Simulation summary

LiGdHg22Cd8S32 (space group P-42m)
functional: r2SCAN
shear modulus: 14 GPa
Young's modulus: 40 GPa

Ge4 Hf1 Ta2 Y2 (space group P4₁)
functional: r2SCAN
shear modulus: 85 GPa
Young's modulus: 210 GPa

BaCaO2 (space group Pnma)
functional: r²SCAN+rVV10
shear modulus: 41 GPa
Young's modulus: 106 GPa

Bi2 O2 Se1 (space group I4/mmm)
functional: r2SCAN
shear modulus: 27 GPa
Young's modulus: 74 GPa
measured: Young's modulus 59.9 GPa

CaBi2MgCdI2Br10 (space group C2)
functional: r2SCAN
shear modulus: 5 GPa
Young's modulus: 13 GPa

O17 Rb18 Ti4 (space group P1̄)
functional: r2SCAN
shear modulus: 11 GPa
Young's modulus: 29 GPa

Cd1 Cu2 Ge1 S1 Se3 (space group Cm)
functional: r²SCAN+rVV10
shear modulus: 25 GPa
Young's modulus: 68 GPa

ScIn(BO3)2 (space group R-3)
functional: r2SCAN
shear modulus: 82 GPa
Young's modulus: 214 GPa

B1 C1 Nd1 S1 (space group Cmce)
functional: r2SCAN
shear modulus: 80 GPa
Young's modulus: 199 GPa

Ag2 Li7 O44 Ta15 (space group R3)
functional: r2SCAN
shear modulus: 47 GPa
Young's modulus: 130 GPa

Cs16 O29 W7 (space group Pm)
functional: r2SCAN
shear modulus: 7 GPa
Young's modulus: 18 GPa

ordered CaYAsSe₀.₅S₀.₅ (space group I4/mmm)
functional: r²SCAN+rVV10
shear modulus: 51 GPa
Young's modulus: 122 GPa

Zr5Pt2Cu3In3Sn2 (space group C2)
functional: r²SCAN+rVV10
shear modulus: 67 GPa
Young's modulus: 171 GPa

C4 Ce1 N2 Zr5 (space group P2₁/m)
functional: PBEsol
shear modulus: 152 GPa
Young's modulus: 372 GPa

Sc2Ni2Sn (space group P4/mbm)
functional: r2SCAN
shear modulus: 44 GPa
Young's modulus: 117 GPa

B4 Cr1 La1 (space group Pbam)
functional: r2SCAN
shear modulus: 160 GPa
Young's modulus: 370 GPa

Gd2 Ir1 Te1 (space group Pnma)
functional: r²SCAN+rVV10
shear modulus: 34 GPa
Young's modulus: 90 GPa

C4 Ta5 Ti1 (space group C2/m)
functional: r2SCAN
shear modulus: 136 GPa
Young's modulus: 348 GPa

γ2-AuZn₃
functional: r2SCAN
shear modulus: 33 GPa
Young's modulus: 89 GPa

ordered Os₂Ge₀.₅Si₂.₅ (space group P2₁2₁2)
functional: r2SCAN
shear modulus: 133 GPa
Young's modulus: 337 GPa

B1 TaC
functional: LDA
shear modulus: 241 GPa
Young's modulus: 590 GPa
measured: shear modulus 220 GPa (B1, 300 K), Young's modulus 550 GPa

Co2Au3Al3 (space group P4/mmm)
functional: r2SCAN
shear modulus: 51 GPa
Young's modulus: 139 GPa

Al1 B5 Cr4 (space group Cmcm)
functional: r2SCAN
shear modulus: 197 GPa
Young's modulus: 454 GPa

Hf3VC4 (space group C2/m)
functional: r2SCAN
shear modulus: 196 GPa
Young's modulus: 468 GPa